DFT results

r²SCAN run on Sr₂AuIn₃ (010) (space group Cm, #8), 9.7 Å film finished: work function Φ = 3.7 eV
r2SCAN+SOC run on TaVSi (001) (space group Pnma, #62), 11.8 Å film finished: work function Φ = 4.4 eV